{"formula": "rhombohedral Ti5Al2C3", "sg": "R-3m", "case": "(10-10) biaxial strain, ε = +1%", "xc": "DFT-PBEsol", "calculated VBM–CBM gap [eV]": 0.00}
{"formula": "trigonal TaMoSe2Te2", "sg": "P3m1", "xc": "rev-vdW-DF2", "electronic density of states near the Fermi level (within about 0.2 eV) [states/eV per atom]": 0.521}